First-principles data

Compound	Case	Theory	Remark	Electron affinity [eV]
CdI2 (cadmium iodide)	nanosheet, biaxial strain ε∥ = +1.5%	PBEsol	-	3.89
Sb2Te3	sheet	PBE	-	4.33
ZnO (zinc oxide)	nanosheet, biaxial strain ε∥ = +3%	PBE+D4+U	-	3.58
HgPSeS2	nanosheet	PBEsol	-	4.25
MoO3 (molybdenum trioxide)	nanosheet, +0.5% in-plane uniaxial strain perpendicular to the shortest lattice vector	HSE03	-	6.48
GeS (germanium monosulfide)	nanosheet	r²SCAN	-	3.15
BiSbTe3	nanosheet, biaxial strain ε∥ = +1%	PBEsol	-	4.57
CdO (cadmium oxide)	nanosheet, biaxial strain ε∥ = -2.4%	HSE06	-	3.49
TiSnS2Se2	nanosheet	PBEsol	doubtful	5.50
ordered In0.5Ga0.5Se	nanosheet	r²SCAN	doubtful	4.35
In2GaSb3S9	nanosheet	HSE06@PBE	doubtful	4.30
Mo3S4Se2	sheet	PBE	doubtful	3.88
PbHgSe2	nanosheet, biaxial strain ε∥ = +1.5%	r²SCAN	doubtful	5.87
ordered W0.5Mo0.5Se2	nanosheet, biaxial strain ε∥ = +0.8%	PBE	-	3.84
BiTeCl	sheet, +0.8% uniaxial strain along a shortest lattice vector	PBE	doubtful	4.00
Ge2SSe	sheet	HSE06@PBE	-	3.14
ordered GaSe0.75S0.25	nanosheet	PBE	doubtful	3.86
ordered MoTe1.5S0.5	nanosheet	optB88-vdW	doubtful	3.90
GeSb2Te4 (GST124)	nanosheet, +0.5% in-plane uniaxial strain perpendicular to the shortest lattice vector	r²SCAN	doubtful	4.20
NaBiCl4 (sodium tetrachlorobismuthate)	nanosheet, biaxial strain ε∥ = +4%	PBEsol+D3	-	4.82
GeSb2SeTe3	nanosheet	PBE	doubtful	4.17
GeTe (germanium telluride)	nanosheet, biaxial strain ε∥ = +1%	r²SCAN	-	3.40
Bi3SbTe6	nanosheet, biaxial strain ε∥ = -1.2%	PBEsol	-	4.21
WSSe	nanosheet, biaxial strain ε∥ = -1%	SCAN	doubtful	3.98